Calculated properties

compound  system  theory  result
gaseous GeFI3  name: fluorotriiodogermane  ωB97M-V//ωB97X-D3(BJ)  I 5p share of the extra electron's orbital in the relaxed anion 63 %; Ge 4s share of the extra electron's orbital in the relaxed anion 27 %; Ge 4p share of the extra electron's orbital in the relaxed anion 5 %; root-mean-square radius of the extra electron's orbital in the relaxed anion 2.8 Å
gaseous SiFCl2I  name: dichlorofluoroiodosilane  ωB97M-V//ωB97X-D3(BJ)  I 5p share of the extra electron's orbital in the relaxed anion 29 %; Si 3s share of the extra electron's orbital in the relaxed anion 29 %; Cl 3p share of the extra electron's orbital in the relaxed anion 18 %; Si 3p share of the extra electron's orbital in the relaxed anion 16 %; share of the extra electron's orbital in the relaxed anion that lies outside the free atoms' occupied shells 5 %; root-mean-square radius of the extra electron's orbital in the relaxed anion 2.4 Å